First-principles data

monoclinic Ta-Nb-Ru-Co compound Ta₂Nb₂Ru₅Co [#8] (Cm order with 80% unlike pairs) was studied in PET-OMat-S (machine-learned potential), where its volume per atom equals 15.3 Å3/atom.

trigonal tungsten molybdenum nitride (W₅MoN₆) [#156] was studied in SCAN, where its computed electronic band gap equals 0.00 eV.

rhombohedral lanthanum titanium phosphide (LaTiP₂) [#166] was studied in HSE06 (remark: doubtful: it includes the strain energy of another functional's geometry), where its formation energy from the elements equals -1.40 eV per atom.

Nb₂AlC MAX phase (+2.4% uniaxial strain along [11-20]) was studied in PBEsol, where its volume per atom equals 14.5 Å3/atom.